Calculated properties

crystal & space group & system & functional & remark & result \\
\hline
HfIn$_2$MgO$_6$ & R3, rhombohedral & -1.5% uniaxial strain parallel to [11-20] & hybrid DFT (HSE06) & - & calculated E$_g$ 4.26 eV \\
CaFePtSi$_2$ & I-4m2, tetragonal & - & hybrid DFT (HSE06) & - & lowest zone-center optical phonon frequency (negative if imaginary) 172.5 cm⁻¹ \\
BeCd$_4$Se$_5$ & I-4, tetragonal & - & DD-r2SCANH & - & calculated E$_g$ 2.33 eV \\
CuPSe$_2$Tl$_2$ & I-4m2, tetragonal & - & DFT (r2SCAN) & without LO-TO splitting & highest-frequency Γ mode without LO–TO splitting 269 cm⁻¹ \\